Computed values

Formula, Space group, System, Method, Theoretical Eg [eV], experiment
CoRh4Si2, No. 166, 120° spiral spin structure, optB86b-vdW, 0.0, -
lead tetroxide, No. 55, (001) in-plane biaxial strain of -1%, PBEsol, 0.9, Pb3O4 (P42/mbc): band gap = 2.1 eV (n-type)